Simulation summary

* cubic BaSr3F8 (space group Pm-3m, no. 221): GGA-PBEsol hole mass (harmonic mean over directions) 2.769 m_e, shear modulus (Hill average) 31.81 GPa, Young's modulus (Hill average) 82.96 GPa, highest zone-centre vibration of the computed cell 354.8 cm⁻¹, energy of mixing from BaF2 and SrF2 in the Fm-3m structure 10.92 meV/atom, Poisson's ratio (Hill average) 0.304
* orthorhombic GaAl2As3(010) surface (space group Imm2, no. 44), film 12.1 angstroms in thickness: HSE06@PBE ionization potential 5.6 eV